When ZnAg₂GeTe₂S₂ (C2) is calculated with the study of doping limits (r2SCAN, against HSE06's band edges), the EC − EF at the n-type doping limit is 0.53 eV and the p-type doping limit relative to the valence band maximum is -0.03 eV.
When AlCdSbTe (R3m) is calculated with the study of doping limits (r2SCAN, against HSE06's band edges), the EC − EF at the n-type doping limit is 0.27 eV, the p-type doping limit relative to the valence band maximum is 0.26 eV and the doping limit (lesser of n-type and p-type) is 0.26 eV.
When KGeP (P6₃mc) is calculated with the study of doping limits (r2SCAN+rVV10, against HSE06's band edges), the EC − EF at the n-type doping limit is 0.33 eV, the p-type doping limit relative to the valence band maximum is -0.59 eV and the max(n-type doping limit below CBM, p-type doping limit above VBM) is 0.33 eV.
We ran the study of doping limits (r2SCAN, against HSE06's band edges) on HgAl2O4 (Fd-3m) and found that its EC − EF at the n-type doping limit is 0.96 eV and its p-type doping limit relative to the valence band maximum is 2.27 eV.
We ran the study of doping limits (r2SCAN, against HSE06's band edges) on Au₃Dy₃Sb₄ (I-43d) and found that its EC − EF at the n-type doping limit is -0.18 eV and its p-type doping limit relative to the valence band maximum is -0.30 eV.
We ran the study of doping limits (r2SCAN+rVV10, against HSE06's band edges) on GaLaSe₂ (Pm) and found that its EC − EF at the n-type doping limit is 0.11 eV.
When Ga₂Li₂GeS₆ (Fdd2) is calculated with the study of doping limits (r2SCAN, against HSE06's band edges), the EC − EF at the n-type doping limit is 1.51 eV and the p-type doping limit relative to the valence band maximum is 1.24 eV.
We ran the study of doping limits (r2SCAN, against HSE06's band edges) on pyrochlore calcium pyrotantalate and found that its EC − EF at the n-type doping limit is 0.31 eV and its p-type doping limit relative to the valence band maximum is 0.74 eV.
When CdGeSbAs (Cc) is calculated with the study of doping limits (r2SCAN+rVV10, against HSE06's band edges), the EC − EF at the n-type doping limit is -0.38 eV, the p-type doping limit relative to the valence band maximum is -0.36 eV and the doping limit (lesser of n-type and p-type) is -0.38 eV.
We ran the study of doping limits (r2SCAN, against HSE06's band edges) on Ba2ThO4 (Pbam) and found that its EC − EF at the n-type doping limit is -0.10 eV and its p-type doping limit relative to the valence band maximum is 0.93 eV.
When Ge2TeS (R3m) is calculated with the study of doping limits (r2SCAN+rVV10, against HSE06's band edges), the EC − EF at the n-type doping limit is 0.69 eV.
When InBi₃S₆ (R3m) is calculated with the study of doping limits (r2SCAN+rVV10, against HSE06's band edges), the EC − EF at the n-type doping limit is 0.01 eV and the p-type doping limit relative to the valence band maximum is 0.82 eV.
When Al₂Cu₂Te₃Se (C2) is calculated with the study of doping limits (r2SCAN, against HSE06's band edges), the EC − EF at the n-type doping limit is 1.11 eV, the p-type doping limit relative to the valence band maximum is -0.22 eV and the max(n-type doping limit below CBM, p-type doping limit above VBM) is 1.11 eV.
We ran the study of doping limits (r2SCAN+rVV10, against HSE06's band edges) on LiCu3TiSe4 (P-43m) and found that its EC − EF at the n-type doping limit is 1.06 eV, its p-type doping limit relative to the valence band maximum is -0.32 eV and its doping limit (lesser of n-type and p-type) is -0.32 eV.
When pyrochlore scandium digermanate is calculated with the study of doping limits (r2SCAN, against HSE06's band edges), the EC − EF at the n-type doping limit is 1.69 eV, the p-type doping limit relative to the valence band maximum is 1.53 eV and the doping limit (lesser of n-type and p-type) is 1.53 eV.
We ran the study of doping limits (r2SCAN, against HSE06's band edges) on ZrCuNaSe₃ (Pnma) and found that its EC − EF at the n-type doping limit is 0.06 eV and its p-type doping limit relative to the valence band maximum is -0.44 eV.